[a mean-field microkinetic model on RPBE//rev-vdW-DF2 (worse than guessing on published processes)] Ru thermal ALD process Ru(EtCp)2/O₃ on Ru(101̄5), doses: 10 Pa for 2 s then 100 Pa for 10 s, with 5 s purges (remark: this model missed its lab check; every site acts as a step edge in the model; the precursor already loosens a ligand as it lands; the model has no sink for the precursor's carbon, so any that stays limits growth; saturation is unsure, as dense layers rebuild the surface; etching; that may be false, as this functional puts deposition too far uphill; the outcome rests on a by-product's vapour pressure, which is very unsure; etching may be this functional's error): net Ru growth per cycle (400 °C) = -22000 atoms/nm²